NbAg₂Au₈ (space group C2/m)
functional: DFT-r2SCAN
interband part of Im ε(ω) at a photon energy of 0.5 eV: 49
interband part of Im ε(ω) at a photon energy of 0.75 eV: 42
interband part of Im ε(ω) at a photon energy of 1 eV: 44
interband part of Im ε(ω) at a photon energy of 1.25 eV: 41
interband part of Im ε(ω) at a photon energy of 1.5 eV: 42
interband part of Im ε(ω) at a photon energy of 2 eV: 36

Hf₁₀Sn₇ (space group P3̄1m)
functional: DFT-r2SCAN
bare intraband plasma frequency ħω_p: 2.40 eV
minimum unscreened plasma energy over polarizations: 1.83 eV
lowest plasmon energy ħω_pl: 17.02 eV
solar absorptivity of the opaque material: 48 %
VLT (10 nm film): 28 %
spectral extent of optical hyperbolicity: 0.00 eV

InNbF₆ (space group R3̄m)
functional: DFT-r2SCAN
electron effective mass m_n* (density of states): 12 m₀
effective density of states for electrons at T = 300 K: 1.1e+21 per cm³
splitting between the lowest and second-lowest conduction bands: 0.00 eV
m_h*: 2.2 m₀
density of states effective mass of holes: 5.5 m₀
effective valence band density of states (300 K): 3.3e+20 per cm³

CsKNaF₃ (space group P2₁/m)
functional: DFT-r2SCAN
shortest Na–F distance: 2.25 angstrom
shortest K–F distance: 2.65 angstrom
shortest Cs–F distance: 2.94 angstrom